Computed values

Crystal & Space group & Theory & Result \\
\hline
WTaSc2C4 & P2/m, #10 & DFT (r2SCAN) & DOS at E_F with SOC 0.24 per eV per atom; cohesive energy per atom with spin-orbit coupling (SOC) 7.35 eV/atom \\
Rh2LaCa & P4/mmm, #123 & DFT (r2SCAN) & bandwidth of hyperbolic dispersion 0.00 eV; absorptive part ε_2 of the interband dielectric function averaged from 800 to 2500 nm 29 \\
CHCl3 & Pnma, #62 & r2SCAN+rVV10 & modulus of rigidity 5.6 GPa; Young modulus 14.1 GPa; Poisson coefficient 0.26; mass per unit volume 2.05 g/cc; bulk modulus of elasticity 9.7 GPa; universal anisotropy index A^U 0.29 \\
Sc5TiAl6 & Immm & DFT (r2SCAN) & average titanium spin moment with its induced spin polarisation included 0.71 Bohr magnetons \\
Ni16Co13 & I-43m, #217 & DFT (r2SCAN) & cobalt 3d density of states at the Fermi energy per eV per cobalt atom 0.56; nickel 3d density of states at the Fermi energy per eV per nickel atom 0.87 \\
PtRhNiSc & Pmmm, #47 & DFT (r2SCAN) & net magnetization 0.21 T; spin polarisation at the Fermi level -39 % \\
Ga4Zn3RhLa2 & P-4m2, #115 & DFT (r2SCAN) & number of 3d electrons per zinc atom in filled states 9.9; barycentre of the filled part of the Zn 3d band referenced to the Fermi energy -7.55 eV; number of 4s electrons per gallium atom in filled states 1.3; barycentre of the filled part of the Ga 4s band referenced to the Fermi energy -6.48 eV; number of 4p electrons per gallium atom in filled states 2.5; barycentre of the filled part of the Ga 4p band referenced to the Fermi energy -2.66 eV \\
NiCoMo & Imm2, #44 & DFT (r2SCAN) & average cobalt spin moment with its induced spin polarisation included 0.91 Bohr magnetons \\
Re2Cs3OF10 & I4/mmm, #139 & DFT (r2SCAN) & d_NN(Re–O) 1.83 angstrom; d_NN(Re–F) 1.95 angstrom; d_NN(Cs–F) 3.16 angstrom \\
ThCeS4 & P4/mmm, #123 & DFT (r2SCAN) & average Bader charge of Ce 2.00 e; average Bader charge of Th 2.41 e; average Bader charge of S -1.10 e \\
LuSrLiS3 & C2/m, #12 & DFT (r2SCAN) & band gap pressure coefficient -54.1 meV/GPa; calculated dE_g/d ln V 3.29 eV; calculated derivative of the smallest direct gap with respect to ln V 2.54 eV; bulk modulus of elasticity 60.8 GPa \\
Ti12Bi15CaO48 & P1, #1 & DFT (r2SCAN) & electron effective mass m* 6.10 m_e \\